{"compound": "ZnWN2", "space_group": "No. 194", "method": "an optimally tuned hybrid (PBE-based, with a spin-orbit correction)", "theoretical energy difference ΔE_g between the smallest direct and fundamental band gaps using the optimally tuned (OT) hybrid [eV]": 0.98}
{"compound": "CaNiSi3", "space_group": "No. 107", "method": "r2SCAN", "electron-phonon resistivity at 300 K [uOhm cm]": 18.8}
{"compound": "half-Heusler TiPtSn", "method": "an independent-particle absorption spectrum (r²SCAN, shifted to HSE06's gap)", "remark": "by direct transitions alone, 0.87 eV above the indirect gap", "optical absorption edge taken at α = 1 μm⁻¹ [eV]": 2.18}
{"compound": "HTeO2Cl", "space_group": "No. 19", "method": "HSE06 with spin-orbit coupling", "HSE06 spin splitting at the conduction band minimum [meV]": 89, "HSE06+SOC band gap [eV]": 4.12, "VBM spin splitting (HSE06) [meV]": 17, "difference between the minimum direct gap and the fundamental gap (HSE06+SOC) [eV]": 0.14, "valley splitting Δ_v of the valence band edge at the HSE06 level [meV]": 0.000}
{"compound": "LiNiO2", "space_group": "No. 14", "experiment": "LiNiO2 (R-3m): density = 4.78 g/cm³", "method": "r²SCAN+U", "density ρ [g/cm^3]": 4.91, "decomposition energy (negative if stable) [meV atom⁻¹]": 25}
{"compound": "calcite-type InBO3", "space_group": "R-3c", "system": "temperature: 300", "method": "PBEsol", "phonon thermal conductivity κ_ph in the best heat-conducting direction at 300 K (Boltzmann transport, PBEsol functional) [W m-1 K-1]": 14.91, "phonon thermal conductivity κ_ph in the direction where it is lowest, from the Boltzmann equation with the PBEsol functional at 300 K [W m-1 K-1]": 14.36, "lattice thermal conductivity anisotropy κ_max/κ_min at 300 K (PBEsol, BTE)": 1.04, "average lattice thermal conductivity of the isotopically pure crystal at 300 K (BTE, PBEsol) [W m-1 K-1]": 14.85, "mean phonon linewidth-to-frequency ratio at 300 K in PBEsol [%]": 1.1, "fraction of lattice thermal conductivity due to wave-like tunneling at 300 K from the Boltzmann transport equation with PBEsol [%]": 2}
{"compound": "Na3YHg4", "space_group": "No. 229", "method": "r2SCAN", "remark": "the magnetic order is undecided", "magnetization M [Bohr magnetons per atom]": 0.00}
{"compound": "cubic perovskite CsCdF3", "method": "r²SCAN, of the electrons alone, at long wavelengths", "index of refraction": 1.584, "Δn": 0.000}
{"compound": "LaIn2I5", "space_group": "No. 11", "method": "r²SCAN+rVV10", "average volume per atom [A^3/atom]": 39.7}
{"compound": "BaHgTiSe4", "space_group": "No. 82", "method": "r2SCAN", "average volume per atom [A^3/atom]": 30.9}
{"compound": "Cs2YInCl6", "space_group": "No. 225", "method": "HSE06", "theoretical E_g [eV]": 3.96}
{"compound": "LiMo2Te4F", "space_group": "No. 194", "method": "HSE06", "theoretical minimum direct energy gap [eV]": 1.61}
{"compound": "CsCuSe", "space_group": "No. 63", "method": "HSE06", "theoretical E_g [eV]": 2.52}
{"compound": "KTaTe2", "space_group": "No. 160", "method": "r²SCAN+rVV10", "formation energy from the elements [eV per atom]": -0.65}
{"compound": "CsTa3Te3", "space_group": "P21/m", "method": "r²SCAN+rVV10", "degree of current spin polarization (negative when minority-spin dominated) [%]": 0.0, "rms electron velocity at the Fermi level [10⁵ m/s]": 3.19, "smallest principal plasma frequency [eV]": 0.78, "ρλ figure of merit [10⁻¹⁶ Ω m²]": 42.1, "(ρλ)_min (best transport axis) [10⁻¹⁶ Ω m²]": 17.4, "highest ρλ among the transport axes [10⁻¹⁶ Ω m²]": 155.2}
{"compound": "MgAuN", "space_group": "No. 216", "method": "HSE06 with spin-orbit coupling", "energy gap E_g from HSE06 with spin-orbit interaction [eV]": 0.14, "E_inv (HSE06, negative for inverted bands) [eV]": -3.46, "HSE06 topological band gap [eV]": 0.14}